crystal; case; functional; remark; result
a bilayer of boron phosphide on WSSe (Se-W-S from the bottom) sliding from AbA Ba to AbA Cb stacking; sites lettered from the bottom, anions in capitals, strained to a common lattice; optB86b-vdW; not checked against measurements; "in-plane lattice parameter a 3.221 Å; change in the electrostatic potential step (top vacuum minus bottom vacuum) 156.6 mV; switchable P_2D (half the absolute change in vertical dipole per area) 0.693 pC/m"
5-layer stack of InSe in AbbA BccB CaaC BccB AbbA stacking; sites lettered from the bottom, anions in capitals; DFT-LDA; not checked against measurements; "in-plane lattice parameter a constrained to the monolayer value 3.951 Å; potential step ΔV (upper minus lower vacuum) 0.0 mV; out-of-plane polarization P_2D (positive upward) 0.000 pC/m"
5-layer stack of H-MoTe2 in AbA BcB CaC BcB CaC stacking; sites lettered from the bottom, anions in capitals; r²SCAN+rVV10; -; in-plane lattice parameter a constrained to the monolayer value 3.536 Å
bilayer of GaSe-type GaInSe2 (Se-Ga-In-Se from the bottom) on GaSe-type GaInSe2 (Se-In-Ga-Se from the bottom) sliding from AbbA BccB to AbbA CaaC stacking; sites lettered from the bottom, anions in capitals; optB86b-vdW; not checked against measurements; "in-plane lattice parameter a constrained to the monolayer value 3.893 Å; change in the electrostatic potential step (top vacuum minus bottom vacuum) 44.1 mV; switchable P_2D (half the absolute change in vertical dipole per area) 0.195 pC/m; 2D elastic coefficient C11 for an individual layer 60.9 N/m; 2D elastic coefficient C12 for an individual layer 15.4 N/m"
CuInP2S6-type AgGaP2Se6 monolayer; relaxed from a polar start; DFT-LDA; "not checked against measurements; it has no polar well"; "in-plane lattice parameter a 6.262 Å; vertical distance between the topmost and bottommost atoms 3.39 Å; electrostatic potential difference (top vacuum minus bottom vacuum) 0.001 V"
parallel bilayer of CdI2-type ZnBr2 on ZrS2 sliding from AbC AbC to AbC BcA stacking; sites lettered from the bottom, anions in capitals, strained to a common lattice; rev-vdW-DF2; not checked against measurements; "in-plane lattice parameter a 3.691 Å; change in the electrostatic potential step (top vacuum minus bottom vacuum) -37.2 mV; switchable P_2D (half the absolute change in vertical dipole per area) 0.164 pC/m"
single-layer α-In2Se3-structured Ga2Se2Te with atomic planes Se/Ga/Se/Ga/Te from the bottom up; relaxed from a polar start, fourfold metal below and sixfold above; r²SCAN+rVV10; another form is lower than the polar one; in-plane lattice parameter a 3.898 Å